Calculated properties

(110)-oriented Mo with a (2×1) superstructure of O in threefold hollows (one O per two surface Mo atoms), tricarbonyl(trimethylenemethane)ruthenium adsorbed on a full inhibitor layer of (dimethylamino)trimethylsilane (bound by SiMe3(NMe2) → SiC3H9* + C2H6N*; 1.1 per nm²), less one molecule per cell,, 1.82 nm² of surface per supercell; r²SCAN+rVV10; nearest-neighbor distance from the molecule's C to surface Mo: 3.27 angstrom; Ru height of the precursor above the pristine layer's top heavy atom: 1.3 angstrom; net Bader charge on the adsorbed molecule: 0.01 e